crystal  space group  system  method  remark  result
Mg$_3$Sn  No. 194  -  LDA  without LO-TO splitting  highest Γ-point phonon frequency 258 1/cm
SnGeSeTe  No. 26  two-dimensional (2D) nanosheet, 3 layers thick  rev-vdW-DF2  doubtful  cleaving energy 0.48 J m-2